r²SCAN run on WSi2 [I4/mmm], Co diffusion by exchange with a vacancy, occupying the W lattice site, associated with a missing W atom (remark: this method missed its lab check; may not be converged with the cell's size; an upper bound) finished: activation energy of diffusion at a fixed vacancy concentration = 6.68 eV
RPBE-D3//r2SCAN+rVV10 run on SiMe3(OH) adsorbed on amorphous HfO2 with 6.7 OH per nm², coverage 0.84 per nm², intact (remark: not checked against measurements; one small patch, and a learned potential made the glass) finished: E_slab+ads − E_slab − E_ads,free = -1.13 eV